{"formula": "In4GaAl2As7 (indium gallium aluminum arsenide)", "sg": "Cm, no. 8", "case": "neutral As vacancy (site 1 of 7), relative to the pure elements, supercell of 42 atoms", "xc": "DFT-HSE06", "remark": "doubtful: it includes the strain energy of another functional's geometry", "formation energy [eV]": 3.64}
{"formula": "Rb2Cd2SSe2", "sg": "C2/m", "case": "(110) surface, 12.2 Å film", "xc": "r²SCAN+D3(BJ)-ATM", "surface energy [J/m2]": 0.41}
{"formula": "Rh-Cu compound Rh5Cu", "sg": "C2/m, no. 12", "xc": "BLYP", "remark": "doubtful: it includes the strain energy of another functional's geometry", "formation energy [eV/atom]": 0.10}
{"formula": "HfZrTiPtS8", "sg": "P2/m, no. 10", "xc": "DFT (LDA)", "remark": "doubtful: it includes the strain energy of another functional's geometry", "energy of mixing from Zr2TiPtS8 and Hf2TiPtS8 in the P2/m structure [meV/atom]": 0.214}
{"formula": "beta-lead(IV) oxide", "sg": "P4_2/mnm, no. 136", "case": "substitutional Mg on the Pb site, 1 in every 8 substituted", "xc": "DFT-PBEsol", "calculated gap between filled and empty levels [eV]": 0.000}
{"formula": "BaCu2GaS4 (barium copper gallium sulfide)", "sg": "I-42m, no. 121", "xc": "DFT-PBEsol", "remark": "without LO-TO splitting", "highest zone-center phonon [cm-1]": 365}
{"formula": "Pt3Cu2", "sg": "P4/m", "xc": "MACE-MPA-0 (machine-learned potential)", "elastic constant C44 [GPa]": 86.16, "Poisson's ratio (Hill average)": 0.352, "longitudinal speed of sound in a polycrystal [km/s]": 4.082, "transverse speed of sound in a polycrystal [km/s]": 1.952, "elastic Debye temperature [K]": 269.6}
{"formula": "SnZnO2 (tin zinc oxide)", "sg": "Pm, no. 6", "case": "(010) face, 15.3 Å thin film", "xc": "DFT-r2SCAN", "surface energy [J/m2]": 0.68}